Computed values

| formula | system | functional | remark | result |
|---|---|---|---|---|
| Ge at the Ir(111)/TiN(111) coincidence interface with Ti-terminated TiN | interfacial solute density of one atom per 1.02 nm², 16:13 surface cells in coincidence at 13.9°, TiN side strained by 0.8% and 0.8% | RPBE | the same calculation in r2SCAN missed its lab check; an idealized interface, with no sites tried inside the TiN; the conductor would break within itself first | change in Griffith work of interfacial separation per solute atom (Rice-Wang, negative if embrittling), solute on the TiN fracture surface -1.09 eV |
| Σ5 (210)[001] symmetric tilt coincidence-site-lattice boundary in CsCl-type NiAl with Ti occupying the Al site | Γ = 1/0.73 atoms/nm² | RPBE | not checked against measurements | Rice-Wang ΔW_sep per solute, most favorable free-surface site on either side of the fracture (< 0 embrittling) 0.44 eV |
| Cl substituting for Sc at the metastable form of the coincidence interface of Al3Sc(111) with N-terminated wurtzite AlN(000-1) | one solute atom per 1.16 nm², matched at 4:13 surface cells, rotated by 13.9°, AlN strained by 3.2% and 3.2% | PBEsol | the same calculation in r2SCAN missed its lab check; an idealized interface, with no sites tried inside the AlN; the clean interface may be only metastable; the conductor would break within itself first; the fracture surfaces are metastable | change in Griffith work of interfacial separation per solute atom (Rice-Wang, negative if embrittling), solute on the Al3Sc fracture surface -1.66 eV |
| interfacial Ta in the Ir(111)/Al2O3(0001) coincidence interface (alpha polymorph of Al2O3, Al-terminated) | interfacial solute density of one atom per 0.77 nm², 3:1 surface cells in coincidence at 30°, Al2O3 side strained by -1.1% and -1.1% | r2SCAN | this method missed its lab check; an idealized interface, with no sites tried inside the Al2O3; the cell's two interfaces act on each other across the thin layer | change in ideal work of separation per segregant atom, Rice-Wang thermodynamic model, segregant on the Ir fracture surface (negative if embrittling) 0.07 eV; change in work of separation per area for cleavage that leaves the solute on iridium 0.01 J/m² |
| interstitial F at the metastable form of the coincidence interface of tetragonal MoSi2(110) with O-terminated α-quartz SiO2(0001) | interfacial solute density of one atom per 1.59 nm², 9:7 surface cells in coincidence at 19°, SiO2 side strained by 4.4% and 4% | RPBE | the same calculation in r2SCAN missed its lab check; an idealized interface, with no sites tried inside the SiO2; the partner has distorted; the clean interface may be only metastable; the conductor would break within itself first; the fracture surfaces are metastable; the bare oxygen-rich face may have a lower form | change in Griffith work of interfacial separation per solute atom (Rice-Wang, negative if embrittling), solute on the MoSi2 fracture surface -0.45 eV |
| silicon at the Σ11 (332)[1-10] symmetric tilt boundary of body-centered cubic W | Γ = 1/0.94 atoms/nm² | RPBE | only its sign in r2SCAN was checked against measurements | change in Griffith work of interfacial separation per solute atom (Rice-Wang, negative if embrittling), solute kept at the site where cleavage finds it -0.98 eV |
| Ga in the symmetric tilt Σ3(112)/[1-10] GB of fcc Cu | Γ = 1/0.63 atoms/nm² | PBEsol | only its sign in r2SCAN was checked against measurements | Rice-Wang ΔW_sep per solute, most favorable free-surface site on either side of the fracture (< 0 embrittling) -0.40 eV |
| bismuth at the coincidence-lattice interface between the (111) face of Cu and the (0001) face of Ti | areal solute density 1/0.66 nm⁻², commensurate 4:3 surface cells, θ = 30°, ε(Ti) = -0.6%, -0.6% | r2SCAN | this method missed its lab check; an idealized interface, with no sites tried inside the Ti; the conductor would break within itself first | change in ideal work of separation per segregant atom, Rice-Wang thermodynamic model, segregant on the Cu fracture surface (negative if embrittling) -2.36 eV; change in work of separation per area for cleavage that leaves the solute on copper -0.57 J/m² |
| Cu on a Si site at the Σ5 (210)[001] symmetric tilt grain boundary of CaF2-type NiSi2 | Γ = 1/1.30 atoms/nm² | PBEsol | not checked against measurements; the fracture surfaces are metastable; a lower, rearranged form isn't counted; the cut leaves faces that lie above the crystal's plain ones | Rice-Wang ΔW_sep per solute, most favorable free-surface site on either side of the fracture (< 0 embrittling) 0.43 eV |
| MoSi2 (C11b), (103)[010] symmetric tilt GB, Mn on Si site | Γ = 1/0.99 atoms/nm² | PBEsol | not checked against measurements | Rice-Wang ΔW_sep per solute, most favorable free-surface site on either side of the fracture (< 0 embrittling) 0.73 eV |
| substitution of Si by Ru at the coincidence interface formed by the Si-terminated (111) surface of CoSi2 and the N-terminated (0001) surface of WC-type TaN | interfacial solute density of one atom per 0.86 nm², 7:12 surface cells in coincidence at 10.9°, TaN side strained by -2.2% and -2.2% | RPBE | the same calculation in r2SCAN missed its lab check; an idealized interface, with no sites tried inside the TaN; a lower structure may exist; the clean interface may be only metastable; the conductor would break within itself first; the fracture surfaces are metastable | change in Griffith work of interfacial separation per solute atom (Rice-Wang, negative if embrittling), solute on the CoSi2 fracture surface -0.10 eV |
| Sn segregant at the coincidence interface between Ir(111) and β-Si3N4(0001) | interfacial solute density of one atom per 1.60 nm², 25:3 surface cells in coincidence at 30°, Si3N4 side strained by 3.2% and 3.2% | RPBE | the same calculation in r2SCAN missed its lab check; an idealized interface, with no sites tried inside the Si3N4; the fracture surfaces are metastable; includes a transfer of charge that parted faces wouldn't have | change in Griffith work of interfacial separation per solute atom (Rice-Wang, negative if embrittling), solute on the Si3N4 fracture surface 0.43 eV |
| W at the CSL interface of Rh(111) with two graphene layers | one solute per 0.81 nm² of interface, 13:16 surface-cell match, rotation angle 13.9°, graphene under -1.6% and -1.6% in-plane strain | rev-vdW-DF2 | the same calculation in r2SCAN missed its lab check; an idealized interface, with no sites tried inside the graphene | change in ideal work of separation per segregant atom, Rice-Wang thermodynamic model, segregant on the Rh fracture surface (negative if embrittling) 0.02 eV |
| Ta at the coincidence interface of Rh(111) with N-terminated wurtzite AlN(000-1) | one solute atom per 0.75 nm², matched at 4:3 surface cells, rotated by 30°, AlN strained by -0.1% and -0.1% | r2SCAN | this method missed its lab check; an idealized interface, with no sites tried inside the AlN; includes a transfer of charge that parted faces wouldn't have | change in Griffith work of interfacial separation per solute atom (Rice-Wang, negative if embrittling), solute on the AlN fracture surface -0.62 eV; ΔW_sep/A, solute on the AlN fracture surface -0.13 J/m² |
| ruthenium at the coincidence-lattice interface of molybdenum (110) with the nitrogen-terminated (111) face of TiN | interfacial solute density of one atom per 0.98 nm², 14:13 surface cells in coincidence at 0.8°, TiN side strained by 0.2% and -2.7% | r2SCAN | this method missed its lab check; an idealized interface, with no sites tried inside the TiN; the fracture surfaces are metastable | change in Griffith work of interfacial separation per solute atom (Rice-Wang, negative if embrittling), solute on the TiN fracture surface 0.55 eV; ΔW_sep/A, solute on the TiN fracture surface 0.09 J/m² |
| interfacial Ti at coincident Ir(111)/w-AlN(000-1) (N-terminated) | interfacial solute density of one atom per 0.77 nm², 4:3 surface cells in coincidence at 30°, AlN side strained by 1% and 1% | r2SCAN | this method missed its lab check; an idealized interface, with no sites tried inside the AlN; the fracture surfaces are metastable; includes a transfer of charge that parted faces wouldn't have | change in Griffith work of interfacial separation per solute atom (Rice-Wang, negative if embrittling), solute on the AlN fracture surface -1.84 eV; ΔW_sep/A, solute on the AlN fracture surface -0.38 J/m² |